Calculated properties

PBE0-D3(BJ) on r2SCAN+rVV10 geometries gives the reaction Si-CH3 + H2O → Si-OH + CH4 of one molecule with one Si-CH3 bond in a-SiC:H with 42 at.% H (modeled as Si₄₀C₄₄H₆₀) (at one 1.88 Å bond picked as typical, with the attacked Si bonded to 4 C, and the leaving C to 3 H and 1 Si at angles of 106°, 108° and 120° to the bond) (remark: the glass is a bond-switching model) a computed gap of the cell at Γ (before the molecule comes) of 4.47 eV, a computed gap of the cell at Γ (with the molecule beside it, before it reacts) of 4.46 eV, a computed gap of the cell at Γ (at the transition state) of 4.44 eV and a computed gap of the cell at Γ (in the product) of 4.46 eV.

rev-vdW-DF2//r2SCAN+rVV10 predicts that the reaction OH* + aniline → NHPh* + H2O on a-Ta₂O₅ with a surface OH coverage of 4.7 per nm² (1.27 nm² cell) (remark: not checked against measurements; one patch of a glass that a learned potential made; the slab has a lower form) has a reaction energy (from the separated reactants to the adsorbed products) of -0.30 eV, a reaction energy (from the separated reactants to the separated products) of 0.24 eV and a desorption energy of the gaseous product of 0.54 eV.

PBE0-D3(BJ)/SMD//B3LYP-D4 with no outer waters and a literature proton hydration energy gives the acid ionization reaction C₃H₃O₄⁻(aq) ⇌ H⁺(aq) + C₃H₂O₄²⁻(aq) (ligand, in any protonation state: malonate) (remark: the same calculation in ωB97M-V/SMD missed its lab check; the method's mean absolute error on like measurements is 3.8 log units) a pKa at 25 °C of 14.7.

HISS predicts that interstitial F in a-InGaZnO₄ cooled at a rate of 3 K ps⁻¹ (at a site where it rests at charge -1 as a fluoride ion, with F bonded to Zn at 2.05 Å, Zn at 2.20 Å, In at 2.31 Å, In at 2.51 Å, Fermi level at the conduction band minimum, against ½F2) (remark: a learned potential made the glass; not checked against measurements; one site in one model; includes a lasting rearrangement of the glass) has a formation energy (charge -1) of -3.71 eV.